DFT results

At the r²SCAN+rVV10 level, tetragonal BaHI (space group P4/nmm) shows an rms vibrational amplitude of barium along a single axis at T = 0 K of 0.041 Å, an rms vibrational amplitude of hydrogen along a single axis at T = 0 K of 0.151 Å and an rms vibrational amplitude of iodine along a single axis at T = 0 K of 0.045 Å.
At the r²SCAN+rVV10 level, tetragonal BaMn2Sb2 (space group I4/mmm) (at 300 K) shows a median mean free path of heat carriers of 18 nm, a median velocity of the phonons responsible for heat conduction of 1.6 km s⁻¹ and a median lifetime of heat-carrying phonons of 10 ps.
At the r²SCAN+SOC level, p-type transport in tetragonal BaSr2GaO4F (space group I4/mcm) shows a S (600 K, doping 1e+18 cm⁻³) of 784 uV/K, a S (600 K, doping 1e+19 cm⁻³) of 586 uV/K, a S (600 K, doping 1e+20 cm⁻³) of 388 uV/K and a S (600 K, doping 1e+21 cm⁻³) of 192 uV/K.
At the r2SCAN level, orthorhombic PrBO3 (space group Pnma) shows a vibrational Helmholtz energy A_vib at 50 K of 92 meV/atom, a vibrational Helmholtz energy A_vib at 100 K of 91 meV/atom, a vibrational Helmholtz energy A_vib at 200 K of 82 meV/atom, a vibrational Helmholtz energy A_vib at 298 K of 67 meV/atom, a vibrational Helmholtz energy A_vib at 600 K of -11 meV/atom and a vibrational Helmholtz energy A_vib at 1000 K of -166 meV/atom.